Calculated properties

compound & symmetry & theory & electronic DOS in a window of about ±0.4 eV centered on the Fermi energy [states/eV per atom] \\
\hline
Hf3Zr3Ti2N8 & No. 8 & rev-vdW-DF2 & 0.366 \\